{"compound": "wurtzite GaN", "space_group": "P6_3mc", "system": "(v_N–Mn_Ga) defect complex, charge +1, spin 2, about Cs symmetry, nucleus: Ga with 4 N at 1.94 to 1.98 Å, 3.25 Å from the atom with the most spin", "method": "DFT-HSE06", "remark": "the isotropic part lacks core polarization", "isotropic ⁶⁹Ga hyperfine coupling a [MHz]": 19.7, "axial ⁶⁹Ga hyperfine coupling b (A∥ = a + 2b) [MHz]": 0.87}
{"compound": "monoclinic Ga2O3", "system": "(v_O–Li_Ga) defect complex, charge +2, spin 1, on the Ga site with 4 O at a mean 1.84 Å and the O site with 3 Ga at a mean 1.91 Å, about Cs symmetry, nucleus: Ga with 6 O at 1.92 to 2.06 Å, 2.02 Å from the atom with the most spin, mean of 2 alike", "method": "DFT-HSE06", "remark": "the isotropic part lacks core polarization", "isotropic ⁶⁹Ga hyperfine coupling a [MHz]": -26.4, "axial ⁶⁹Ga hyperfine coupling b (A∥ = a + 2b) [MHz]": -0.24}
{"compound": "cubic GaP", "system": "(H_i–Mg_Ga) defect complex, charge -1, spin 1/2, about Cs symmetry, nucleus: Ga with 4 P at 2.32 to 2.37 Å, 7.76 Å from the atom with the most spin", "method": "DFT-HSE06", "remark": "this charge is never the stable one; the isotropic part lacks core polarization", "isotropic ⁶⁹Ga hyperfine coupling a [MHz]": 128, "axial ⁶⁹Ga hyperfine coupling b (A∥ = a + 2b) [MHz]": 3.98}
{"compound": "zinc-blende GaAs", "system": "(v_As–Zn_Ga) defect complex, charge -1, spin 1/2, about Cs symmetry, nucleus: Ga with 4 As at 2.45 to 2.46 Å, 4.15 Å from the atom with the most spin", "method": "PBEsol on HSE06 geometries", "remark": "this charge is never the stable one; the isotropic part lacks core polarization", "isotropic ⁶⁹Ga hyperfine coupling a [MHz]": 131, "axial ⁶⁹Ga hyperfine coupling b (A∥ = a + 2b) [MHz]": 4.87}